We ran r2SCAN+rVV10 with HSE06 band edges on a RbTmS2(0001)/TiO2(101) [I41/amd] junction (remark: 4f levels left out) and found that its VBO (RbTmS2 − TiO2) is 3.09 eV and its CBO (RbTmS2 − TiO2) is 2.68 eV.

When a GaSb(110)/Cu2CdSnTe4(001) junction, coincidence cell 2 is calculated with r2SCAN+rVV10 with HSE06 band edges, the VBO (GaSb − Cu2CdSnTe4) is -0.172 eV and the CBO (GaSb − Cu2CdSnTe4) is -0.0699 eV.